We ran HSE on Cl on O's site next to interstitial H in Cu2O [Pn-3m] (in its lowest form at each charge) (remark: the supercell may bias an open shell's anisotropy; it may have changed its form; not checked against measurements) and found that its strain-induced change in formation energy of the defect in charge state -1 with the Fermi level at the valence band maximum, most favourable orientation, (001) biaxial strain of +2% is -146 meV.
We ran HSE on Sn on Si's site next to interstitial N in diamond cubic Si [Fd-3m] (in its lowest form at each charge) (remark: a charge isn't stable at this strain) and found that its strain-induced change in formation energy of the defect in charge state -1 with the Fermi level at the valence band maximum, most favourable orientation, (001) biaxial strain of +2% is -572 meV.